Calculated properties

We ran PET-OMat-S (machine-learned potential) on Sc3InN4 in P21/m and found that its ΔEf is -1.39 eV per atom.